DFT results

1. In2Al3As5 in I-4m2, on the lattice of Ga2Al3As5: LDA computed band gap 1.06 eV
2. Mg2NF in I41/amd: OFR2 computed smallest direct gap 2.533 eV
3. Zr2AuZn in P4mm: r²SCAN density of states within about 0.2 eV of the Fermi level 0.349 states/eV per atom, mean Fermi velocity 5.183 10⁵ m/s, Drude plasma energy (mean over directions) 3.759 eV, Drude plasma energy (in the basal plane) 4.327 eV, Drude plasma energy (along c) 2.223 eV, resistivity times mean free path, ρλ (mean over directions) 19.94 10⁻¹⁶ Ω m²
4. cubic TaRhCu4 intermetallic in #216: TM computed band gap 0.00 eV
5. tetragonal yttrium hafnium arsenide YHfAs in #129: HSE06 (remark: without LO-TO splitting) highest zone-center phonon 206 cm-1
6. BaSc2Te4 in Cccm: LDA (remark: doubtful) electron effective mass 1.26 m_e
7. trigonal chromium molybdenum vanadium nitride Cr2MoVN4 in #156, +0.8% biaxial strain in the (0001) plane: PBEsol computed band gap 0.00 eV
8. rhombohedral Al4S2SeTe in #160: vdW-DF3-opt2 computed smallest direct gap 1.130 eV